| Formula | Symmetry | Case | Method | Remark | Width-normalised ballistic conductance for a chemical potential shift of -0.2 eV [G₀/nm] | Width-normalised ballistic conductance for a chemical potential shift of -0.1 eV [G₀/nm] | Width-normalised ballistic conductance for a chemical potential shift of +0.1 eV [G₀/nm] | Width-normalised ballistic conductance for a chemical potential shift of +0.2 eV [G₀/nm] |
|---|---|---|---|---|---|---|---|---|
| Au | Fm-3m | free-standing 0.44 nm thick (110) film, 3 atomic layers, 300 K, current along [1-10] | r2SCAN meta-GGA | not checked against measurements | 5.48 | 5.58 | 5.76 | 5.85 |